| Formula | Space group | Theory | Result |
|---|---|---|---|
| ordered Zr2.5Ti0.5In2 | No. 123 | r²SCAN | mean interband ε2 from 800 to 2500 nm 28 |
| C2 Ge2 La5 | No. 55 | r²SCAN | states at the Fermi level per eV per atom of its element (La 5d) 0.20; states at the Fermi level per eV per atom of its element (La 4f) 0.032; states at the Fermi level per eV per atom of its element (Ge 4s) 0.002; states at the Fermi level per eV per atom of its element (Ge 4p) 0.080; states at the Fermi level per eV per atom of its element (C 2p) 0.050 |